Calculated properties

At the GGA-PBEsol level, a film with its surfaces parallel to the (101) planes of Cu4Ni2Y (about 8 Å thick (on the ordered crystal's own axes), with Pd for the outermost Cu) shows an electron work function of 4.9 eV.

At the r²SCAN+SOC level, the (110) surface of HgSb2 (space group I41/amd) (6.2 Å film) shows an electron work function of 4.5 eV.

According to r2SCAN meta-GGA, the (110) surface of HfZrAg (space group P4/mmm) (9.0 Å film) has an electron work function of 3.8 eV.

According to HSE06 hybrid DFT, a GaCu2Pt5(100) slab (space group Pbam, No. 55) (10.7 Å film) has an electron work function of 4.9 eV.

According to DFT-LDA, the (110) surface of Ag4CuAl3 (space group P2/m) (9.8 Å film) has an electron work function of 4.7 eV.

At the r²SCAN+SOC level, a Zn3LaSi(100) slab (space group I4mm, No. 107) (8.3 Å film) shows an electron work function of 3.7 eV.

According to AM05, a L12 ZnCu3(111) slab (8.4 Å film) has an electron work function of 4.8 eV.

At the AM05 level, the (001) surface of CaZnSn (space group Pnma) (11.9 Å film) shows an electron work function of 1.9 eV.

According to GGA-PBEsol, the (100) surface of YTiNbIr2 (space group I-4m2) (6.5 Å film) has an electron work function of 4.2 eV.

At the GGA-PBEsol level, a (110) film of MgZrPd2 (about 9 Å thick, with Ga for the outermost Mg) shows an electron work function of 4.0 eV.

At the GGA-PBEsol level, a GaZnTi(11-20) slab (space group P-6m2, No. 187) (8.4 Å film) shows an electron work function of 4.6 eV.

At the HISS level, a Sn3AgNi3(010) slab (space group Cm, No. 8) (10.2 Å film) shows an electron work function of 4.6 eV.

At the BEEF-vdW level, the (110) surface of Sc2SbTe (space group P4/mmm) (11.6 Å film) shows an electron work function of 3.8 eV.

According to r²SCAN+D3(BJ)+SOC, a ZnCu6Pt5(001) slab (space group Immm, No. 71) (17.1 Å film) has an electron work function of 5.2 eV.

At the r2SCAN meta-GGA level, a (001) film of Ag2Cu3Al (about 13 Å thick (on the ordered crystal's own axes), with Ni for the outermost Ag) shows an electron work function of 4.7 eV.

According to r²SCAN+rVV10, a Fe3Si4(010) slab (space group C2/m, No. 12) (5.4 Å film) has an electron work function of 4.6 eV.

At the HSE06 hybrid DFT level, a Cu3YMg3(0001) slab (space group P6_3/m, No. 176) (8.7 Å film) shows an electron work function of 3.6 eV.

According to GGA-PBEsol, a Sn2AuNi2Sb2(10-11) slab (space group R-3m, No. 166) (3.7 Å film) (remark: doubtful) has an electron work function of 4.5 eV.

According to r2SCAN meta-GGA, a CoSc(110) slab (space group Pm-3m, No. 221) (10.9 Å film) has an electron work function of 4.2 eV.

At the DFT-LDA level, a film with its surfaces parallel to the (0001) planes of Al3Cr (about 9 Å thick, with In for the outermost Al) (remark: doubtful) shows an electron work function of 4.1 eV.

According to WC, a MoHfAs(10-10) slab (space group P-62m, No. 189) (12.2 Å film) has an electron work function of 3.7 eV.

According to HSE06 hybrid DFT, a Ga3Co7(100) slab (space group C2/m, No. 12) (11.3 Å film) (remark: doubtful: the cells may differ in a second way, such as a distortion that only some of them made, so their differences needn't come from the stated change) has an electron work function of 4.5 eV.

At the r²SCAN+rVV10 level, a Hf2MgS4(001) slab (space group C2/m, No. 12) (16.4 Å film) shows an electron work function of 5.1 eV.

At the HSE06 hybrid DFT level, a (100) film of IrCu (about 11 Å thick ({111} on the underlying cubic axes), with Pt for the outermost Cu) shows an electron work function of 5.6 eV.

According to GGA-PBEsol, a film with its surfaces parallel to the (11-20) planes of ruthenium monoboride (about 7 Å thick, with Os for the outermost Ru) has an electron work function of 5.0 eV.

According to HSE06 hybrid DFT, the (100) surface of Hf2Ni2Ga (space group P4/mbm) (10.3 Å film) has an electron work function of 3.7 eV.

At the MS0 level, the (110) surface of Ru2AuAl3 (space group P4/mmm) (6.5 Å film) shows an electron work function of 4.8 eV.

At the HSE06 hybrid DFT level, a (110) film of W2Mo3 (about 9 Å thick, with Nb for the outermost Mo) shows an electron work function of 4.7 eV.

According to r²SCAN+SOC, a Zn3PdY3Si2(10-10) slab (space group P-62m, No. 189) (11.7 Å film) has an electron work function of 3.0 eV.

At the r2SCAN meta-GGA level, the (001) surface of Zr4Al (space group I4/m) (6.4 Å film) shows an electron work function of 3.6 eV.

At the GGA-PBEsol level, a Ni3Sr2(10-10) slab (space group P-3m1, No. 164) (7.0 Å film) shows an electron work function of 3.0 eV.

At the r2SCAN meta-GGA level, the (10-11) surface of RuNi2Cu2 (space group R-3m) (8.8 Å film) shows an electron work function of 4.7 eV.